First-principles data

Calculations on $\mathrm{Sb_{Al}}$ in beta1-Cu$_3$Al in Fm-3m (sublattice concentration 1/8) with SG4 yield a density of states within about 0.4 eV of the Fermi energy of 0.272 states/eV per atom.